Computed values

With HISS, we obtain for a neutral F vacancy (site 2 of 6) in CsSnGaF6 (P1) (27-atom cell) (remark: doubtful: differences from other cells or methods may come from unequal k-meshes, smearings or other settings) a largest spin moment on one atom of 0.206 μB.
Calculations on BaCu3O4 (Cmmm) with vdW-DF-cx yield a largest spin moment on one atom of 0.009 μB.
With mBEEF, we obtain for the (10-10) surface of Cs2LiCrBr6 (P-3m1) (19.3 Å film) a largest spin moment on one atom of 3.093 μB.
Calculations on a neutral Al vacancy in a sheet of AlClS (36-atom simulation cell) with GGA-PBEsol yield a largest spin moment on one atom of 0.460 μB.
With LAK, we obtain for a two-dimensional crystal of Br6CdMn2 (P-31m) (layer number N = 1) a largest spin moment on one atom of 4.520 μB.
With HISS, we obtain for a neutral Ti vacancy (site 2 of 3) in HfN5Ti3V (Cm) (30-atom simulation cell) a largest spin moment on one atom of 1.947 μB.
With HSE, we obtain for the (110) surface of VInF3 (C2/m) (11.1 Å film) a largest spin moment on one atom of 2.034 μB.
With WC, we obtain for AgNi2GaF8 (Cmmm) a largest spin moment on one atom of 1.667 μB.